Q: What does r2SCAN meta-GGA give for Mn_Al in Al3GaP4 (space group P-43m, no. 215) (ordered phase of the alloy)?
A: The distance from the Mn atom to its nearest neighbour, P (charge +1) is 2.33 Å, the displacement of the Mn atom from the lattice site (charge +1) is 0.04 Å, the distance from the Mn atom to its nearest neighbour, P (charge 0) is 2.37 Å, the displacement of the Mn atom from the lattice site (charge 0) is 0.01 Å, the distance from the Mn atom to its nearest neighbour, P (charge -1) is 2.42 Å and the displacement of the Mn atom from the lattice site (charge -1) is 0.01 Å.

Task: estimate the r2SCAN meta-GGA result for an In atom (bonded to 5 O; 3.91 Å from the defect) at interstitial H (charge -1; as H on metal; nearest metals Ga at 1.6 Å, Zn at 1.8 Å, Ga at 2.9 Å, Ga at 3.2 Å and In at 3.4 Å) in amorphous multicomponent oxide with In, Ga and Zn cations in a mole ratio of 3:2:1 (remark: such values missed their lab check, which had only other elements; a learned potential made the glass; usually not the lowest form at this charge).
Answer: quadrupole coupling C_Q of ¹¹⁵In 205 MHz and field-gradient asymmetry η 0.85

Q: What does ωB97M-V//ωB97X-D3(BJ) give for the gas-phase abstraction Ta(CH3)3Cl2 + Cl → Ta(CH2)(CH3)2Cl2 + HCl?
A: The Eckart tunneling factor at the highest transition state (100 °C) is 1, the Eckart tunneling factor at the highest transition state (200 °C) is 1, the Eckart tunneling factor at the highest transition state (300 °C) is 1 and the Eckart tunneling factor at the highest transition state (400 °C) is 1.

Q: What does HSE06 hybrid DFT give for interstitial O near the interface of amorphous HfO2 on amorphous SiO2 (3.4 Å into the amorphous HfO2 from interface 2, bonded to 2 O at charge +2, bonded to 4 Hf at charge -2) (remark: one site in one model; a metastable level; this method missed its lab check; includes rebonding)?
A: The vertical level above valence band of amorphous HfO2 (charge -1 to 0) is -0.02 eV, the relaxation energy after the vertical transition (charge -1 to 0) is 2.70 eV and the mass-weighted displacement ΔQ between the charge states (0/-1) is 5.1 amu^½ Å.

Task: estimate the harmonic transition-state theory on optB88-vdW//rev-vdW-DF2 result for the elementary step Ti(CH3)Cl3* → Ti(CH3)Cl2* + Cl* on Al3Ti(110) (Al termination) with CH3CH(CH2)CH3 pre-adsorbed at 3.6 per nm² (1.4 nm² of surface per periodic cell) (remark: the same calculation in rev-vdW-DF2 missed its lab check on clean surfaces' barriers; the barrier may be too high, as the path starts above the reactants' lowest state; DFT didn't follow the whole path; may be too fast, as any rise to the separated fragments isn't counted).
Answer: log10 of the forward rate constant in s⁻¹ (200 °C) 0.0, log10 of the forward rate constant in s⁻¹ (300 °C) 2.0, log10 of the forward rate constant in s⁻¹ (400 °C) 3.4 and log10 of the reaction probability per collision from the gas (300 °C, if the layer doesn't block it) -7.9

Task: estimate the r2SCAN meta-GGA result for cobalt interstitial in amorphous LaAlO3 (defect charge 0, energetically preferred site of each cell, arithmetic mean over cells) (remark: a learned potential made the glass).
Answer: Bader charge of Co 0.22 e and net spin moment 1 μB

Q: What does ωB97M-V/C-PCM//B3LYP-D4 give for the aqueous oxidation of the Si-Ge bond of SiF3-Ge(GeH3)3 (a cluster model of SiGe) by HO2⁻ (3 further explicit waters, etchant at 1 mol/L, multistep oxidation) (remark: this method missed its lab check; another path, with a much lower barrier, may be taken instead; ωB97M-V's barriers for Ge and SiGe are far above those from measured etch rates)?
A: The Gibbs energy barrier at 25 °C (largest rise from the reactants or any minimum reached first) is 34.2 kJ/mol and the log10 of the Eyring rate per bond in s⁻¹ (25 °C, 1 mol/L of etchant) is 6.8.

Task: estimate the TASK on r2SCAN geometries result for InGaZnO4 (R3m) with Se on 11.1% of the Ga sites (1.4×10²¹ cm⁻³) (crystal with Ga and Zn in separate layers, periodic array of neutral dopants, at the undoped r2SCAN lattice, site symmetry m, no spin-orbit coupling) (remark: not checked against measurements; another form is close in energy, and other methods may prefer it).
Answer: band velocity relative to the undoped band's (corrected for the array's band folding, conduction band, at the level that one electron per dopant would reach) 0.93, spectral weight kept by the unfolded band (conduction band, at the level that one electron per dopant would reach) 84 %, share of the band on Se (conduction band, at the level that one electron per dopant would reach) 2.9 % and share of the band on the replaced atom before doping (conduction band, at the level that one electron per dopant would reach) 2.1 %

Q: What does LAK on r2SCAN geometries give for a Zn atom (bonded to 5 O; 3.95 Å from the defect) at interstitial H (charge +1; as a hydroxyl; nearest metals Zn at 2.2 Å, Ga at 2.5 Å, Zn at 2.5 Å, Zn at 2.9 Å and Ga at 3.0 Å) in amorphous Ga-Zn oxide (Ga:Zn = 1:2) (remark: such values missed their lab check; a learned potential made the glass)?
A: The quadrupole coupling C_Q of ⁶⁷Zn is -18.8 MHz.

Task: estimate the r2SCAN molecular dynamics result for the recoil ejection of Cu from the surface of clean Cu(111) surface after addition of 13.7 O/nm² (θ = 0° kick along the outward normal to Cu, 7.974 eV, anchored by 4 Cu-Cu and 2 Cu-O bonds, 0.93 Å below the highest atom, 0.66 nm² cell, 0 K, single trajectory).
Answer: greatest force pulling the Cu back 2.73 eV/Å, rise of the Cu at the greatest force 0.50 Å, angle of its flight from the normal (as the Cu comes clear) 40 degrees, kinetic energy of its lateral motion (as the Cu comes clear) 0.61 eV, kinetic energy of the slab (as the Cu comes clear) 0.79 eV and largest displacement in the slab (as the Cu comes clear) 0.59 Å

Q: What does HSE06 ΔSCF on r2SCAN geometries give for the La_Hf–N_O complex in hafnium zirconate (HfZrO4) (space group Pc, no. 7) (polar orthorhombic phase, Hf and Zr in alternate (001) planes, charge +2, on the O site with 2 Hf at 2.12 to 2.24 Å and 2 Zr at 2.15 to 2.26 Å, atom: Hf with 7 O at 1.96 to 2.80 Å and 1 N at 2.13 Å, 2.1 Å from the defect) (remark: such values missed their lab check, which had only other elements; the frozen core may make Hf's shifts 10 to 20% too large)?
A: The core-level Hf 4f binding-energy shift (relative to the perfect crystal) is 0.04 eV.

Task: estimate the r2SCAN meta-GGA result for Sn dopant at the coincident-lattice interphase boundary between Ru(0001) and body-centred cubic Ta(110) (lowest-energy site, 1 solute per 0.76 nm², 6:5 coincidence of surface cells, 19.5° rotation, Ta strained 0.2% and -1.8%) (remark: an idealized interface, with no sites tried inside the Ta).
Answer: shortest Sn-Ru distance from the solute 2.69 Å, shortest Sn-Ta distance from the solute 2.82 Å, Bader charge of the Sn solute 0.25 e and Voronoi volume of the Sn solute 15.5 Å³

Q: What does r2SCAN+rVV10//rev-vdW-DF2 give for Si3H8 on I-covered, Si-terminated TiSi2(111) (C54 phase, I coverage 5.9 nm⁻²) (1.36 nm² of surface per periodic cell) (remark: the same calculation in rev-vdW-DF2 missed its lab check on clean surfaces; it may split as it lands; an adsorbed state may be short-lived; the layer has a lower arrangement that the search missed; it binds differently on the clean surface)?
A: The change in adsorption energy from the clean surface (positive if weaker) is 0.38 eV.

Task: estimate the r2SCAN on r2SCAN+rVV10 geometries result for an N atom (in C6H18N3Si; bonded to 2 C and Si, and to Si of the surface; N-C 1.49 Å, N-Si 2.09 Å, N-surface Si 1.80 Å) of reacted SiH(NMe2)3 (split into C6H18N3Si (on N and Si) and H (on N)) on β-Si3N4 (0001) surface without adsorbates (coverage = 0.67/nm2) (remark: the surface is metastable, as it has a lower form; other products may be lower).
Answer: Bader charge of N (ground state) -1.58 e, Bader charge of N (with the core hole, counting its charge) -1.37 e and adsorbate's gain of Bader electrons with the core hole (which overstates the charge transfer) 0.22

Q: What does r2SCAN meta-GGA give for bulk Ge (Fd-3m) containing Se_Ge defects at a site fraction of 0.781% (3.4×10²⁰ cm⁻³) (periodically repeated neutral dopants, lattice constants fixed at the undoped r2SCAN values, no SOC, L-point conduction band edge) (remark: not checked against measurements; its carriers are neither clearly free nor bound)?
A: The shift of the valence band edge on doping (aligned at the host's cores) is -0.052 eV, the spectral weight kept by the valence band edge is 97 %, the share of the valence band edge on Se is 0.9 %, the shift of the conduction band edge on doping (aligned at the host's cores) is -0.077 eV, the spectral weight kept by the conduction band edge is 90 % and the share of the conduction band edge on Se is 1.2 %.

Task: estimate the collision theory for hard spheres 5 Å across result for W(CH3)6 + AlCl3 → W(CH3)5Cl + Al(CH3)Cl2 (gas-phase ligand exchange) (remark: not checked against measurements; no saddle was found, and the real rate may be far lower).
Answer: log10 of an upper bound on the rate constant in cm³ molecule⁻¹ s⁻¹ (100 °C, high-pressure limit) -9.6, log10 of an upper bound on the rate constant in cm³ molecule⁻¹ s⁻¹ (200 °C, high-pressure limit) -9.6, log10 of an upper bound on the rate constant in cm³ molecule⁻¹ s⁻¹ (300 °C, high-pressure limit) -9.5 and log10 of an upper bound on the rate constant in cm³ molecule⁻¹ s⁻¹ (400 °C, high-pressure limit) -9.5

Q: What does HSE06-D3(BJ)//r2SCAN+rVV10 give for the reaction O-H* + AlBr3 → O-AlBr2* + HBr (first ligand exchange) on low-cristobalite SiO2(101) carrying 4.9 single (Q³) SiOH groups per 100 Å² (calculated in a cell of 1.63 square nanometers) (remark: r2SCAN+rVV10 missed its lab check on barriers; a lower path may exist)?
A: The activation barrier (from the adsorbed state) is 0.64 eV, the transition-state energy (relative to the separated reactants) is -1.15 eV and the reverse barrier (from the adsorbed products) is 0.52 eV.

Q: What does HISS give for C_O in monoclinic zirconium(IV) oxide (space group P2_1/c, no. 14) (at the O site with 3 Zr neighbors (average distance 2.09 Å), spin moment 1 μB in the +5 charge state and 0 μB in the +4 charge state, with the +4 charge state in a metastable structure) (remark: it has rearranged away from the named sites; one charge is never the lowest (negative U); the host also self-traps holes; such values missed their lab check)?
A: The emission width at 0 K (hole capture at charge +4) is 0.66 eV.

Q: What does PBEsol on r2SCAN geometries give for Pd migration by the vacancy mechanism in RuTi (space group Pm-3m) (on Ru's site, paired with a vacancy of Ru) (remark: not checked against measurements; an upper bound; activation energies built on it missed their lab check)?
A: The migration barrier (in all three dimensions) is 4.04 eV and the top of the highest hop in which the guest moves (above the lowest guest-vacancy pair) is 3.67 eV.

Task: estimate the r2SCAN+rVV10 result for one adsorbed Y atom on an Au(111) substrate (remark: this method missed its lab check on barriers).
Answer: hopping diffusion barrier in the easiest direction 0.072 eV and barrier for exchange with a surface atom 0.346 eV

Task: estimate the r2SCAN with half a core hole result for an O atom (neighbours Ga at 1.80 Å (which has 4 O), Ga at 1.82 Å (3 O); 2.64 Å from the defect) at an O vacancy (charge 0; the missing O was bonded to 1 In and 2 Ga; nearest metals Ga at 1.3 Å, Ga at 1.8 Å, In at 2.4 Å, Ga at 3.3 Å and Ga at 3.6 Å) in indium gallium oxide (amorphous, 1 In per 5 Ga) (1 eV broadening applied, energy calibrant: measured ZnO peak) (remark: not checked against measurements; a learned potential made the glass).
Answer: peak cross-section of the O K-edge absorption (1st of 5 peaks) 0.77 Mb, peak cross-section of the O K-edge absorption (2nd of 5 peaks) 0.81 Mb, peak cross-section of the O K-edge absorption (3rd of 5 peaks) 0.90 Mb, peak cross-section of the O K-edge absorption (4th of 5 peaks) 0.79 Mb and peak cross-section of the O K-edge absorption (5th of 5 peaks) 0.61 Mb

Task: estimate the PBE0-D3(BJ)/SMD//B3LYP-D4 with 12 explicit outer waters result for the reaction [RuO(OH)4] + H3PO4 ⇌ [RuO2(H2PO4)(OH)(H2O)] + H2O in aqueous solution (ligand, in any protonation state: phosphate) (remark: not checked against measurements, and ωB97M-V/SMD's mean absolute error on binding constants is 2.5 log units; a structure keeps a stray imaginary mode; a closed shell was kept, though an open one is lower).
Answer: log10 of the equilibrium constant at 25 °C -0.6

Task: estimate the HSE06 hybrid DFT result for Mn_i in tungstia (WO3) (space group P2_1/c, no. 14) (remark: a lower state may be missing; a less sure level; less sure for a partly filled d or f shell; an unsure finite-size correction; the host's gap is unsure; this method missed its lab check).
Answer: transition level above valence band (+7/+4) 0.62 eV and transition level below conduction band (+7/+4) 2.55 eV

Task: estimate the r2SCAN meta-GGA result for a Zn atom (bonded to 4 O; to 5 O without the defect; 2.31 Å from the defect) at an O vacancy (charge 0; the missing O was bonded to 2 Ga and 2 Zn; nearest metals Ga at 1.5 Å, Zn at 1.6 Å, Zn at 2.3 Å, Ga at 2.7 Å and Ga at 3.5 Å) in amorphous multicomponent oxide with In, Ga and Zn cations in a mole ratio of 1:3:6 (remark: such values missed their lab check; a learned potential made the glass).
Answer: quadrupole coupling C_Q of ⁶⁷Zn -20.4 MHz and field-gradient asymmetry η 0.67

Q: What does r2SCAN with HSE06 band edges give for Bi on Zn's site in MgZnO2 (space group Pmc21) (an ordered alloy, in the growth that favours it most, with chemical potentials relative to the elements of 0 eV for Bi and -1.15 eV for Zn) (remark: the host itself is unstable; the chemical potentials are unsure; an unsure finite-size correction; not checked against measurements)?
A: The formation energy with Fermi level at valence band top (charge +3) is -2.18 eV and the formation energy with Fermi level at valence band top (charge +2) is -1.99 eV.

Task: estimate the RPBE on r2SCAN geometries result for dissolved Nb in NiSi (space group Pnma) (rich limits set by the pure elements or spontaneous vacancies, ignoring other compounds) (remark: not checked against measurements; this route is in doubt).
Answer: equilibrium activation energy of diffusion as an interstitial, from its most stable site (Ni-rich) 3.70 eV and equilibrium activation energy of diffusion as an interstitial, from its most stable site (Si-rich) 3.79 eV

Q: What does ωB97X-D3(BJ) give for the transition state of the gas-phase ligand exchange SiH2I2 + SiH(CH3)3 → SiH3I + SiI(CH3)3 (singlet path)?
A: The Si-I distance (forming bond) is 2.97 Å and the Si-I Mayer bond order (forming bond) is 0.43.

Task: estimate the HISS result for Ni_Zn in zinc telluride (ZnTe) (space group F-43m, no. 216) (N↑ − N↓ equivalent to 2 μB at q = 0 and 1 μB at q = -1) (remark: such barriers missed their lab check, and real ones can be far lower).
Answer: Marcus capture barrier (hole capture at charge -1) 1.21 eV

Task: estimate the r2SCAN meta-GGA result for Sb on As's site at the Ga core of the 90° Shockley partial in GaAs (space group F-43m) (Burgers vector 1/6⟨112⟩, line along ⟨110⟩, glide plane (111), core structure: glide set, with the double-period reconstruction, one defect per 16.0 Å of line).
Answer: distance from Sb to its nearest atom (in the bulk, charge 0) 2.59 Å, Löwdin charge of Sb (in the bulk, charge 0) 0.22 e and relaxation volume (in the bulk, charge 0) 11.3 Å³

Task: estimate the optB88-vdW//rev-vdW-DF2 result for the reaction Pt(CH3)3Cp(g) + (CH3)3CNH2(g) → Pt(s) + CH3C(CH2)NH2(g) + 9/2 C2H4(g) (remark: this method missed its lab check, putting depositions too far uphill).
Answer: electronic reaction energy 1.74 eV, reaction free energy with each gas at 1 bar (200 °C) -1.10 eV, reaction free energy with each gas at 1 bar (300 °C) -1.64 eV and reaction free energy with each gas at 1 bar (400 °C) -2.17 eV

Task: estimate the LAK on r2SCAN geometries result for an In atom (neighbours O at 2.00, 2.04, 2.06 and 2.18 Å; nearest metal In at 3.30 Å; 2.56 Å from the defect) at interstitial H (charge +1; as a hydroxyl; nearest metals Zn at 2.4 Å, Zn at 2.4 Å, In at 2.6 Å, Ga at 2.7 Å and In at 2.9 Å) in amorphous In-Ga-Zn oxide (In:Ga:Zn = 5:1:6) (remark: such values missed their lab check, which had only other elements; a learned potential made the glass).
Answer: quadrupole coupling C_Q of ¹¹⁵In 338 MHz and field-gradient asymmetry η 0.68

Task: estimate the r2SCAN ΔSCF on HSE06 geometries result for a Si atom (bonded to 3 O at 1.61 to 1.66 Å and 1 Ga at 2.52 Å; 2.1 Å from the defect's centre; 1.1 Å into the amorphous SiO2 from the interface) at an N vacancy (charge -1; 0.6 Å into the GaN from the interface) in a stack of SiO2-covered GaN(1-100) (remark: atoms' shifts narrowly missed their lab check; one small model of the interface; the frozen core made Si's shifts 12% too large in test molecules).
Answer: core-level Si 2p binding-energy shift (relative to the mean line inside the amorphous SiO2 without the defect) -2.46 eV